Computed values

PVS4 (P-1), neutral interstitial S, supercell of 36 atoms by vdW-DF => density of states within about 0.4 eV of the Fermi level 0.332 states/eV per atom, net spin moment of the cell 0.053 μB, largest spin moment on one atom 1.380 μB
Ta16V2N9 (Cm), two solute atoms far from each other by r2SCAN => density of states within about 0.4 eV of the Fermi level 0.392 states/eV per atom, interaction energy of the pair (negative for attraction) -0.044 eV